First-principles data

When BaLaAgTeS2 (Cmcm) is calculated with r2SCAN+rVV10, the theoretical band gap is 1.51 eV.
When C22H16O (P-1) is calculated with HSE, the theoretical band gap is 2.72 eV.